Computed values

ordered Ga$_{0.25}$Al$_{0.75}$N (Cm, monoclinic)
functional: r²SCAN
C$_{46}$: -6.6 GPa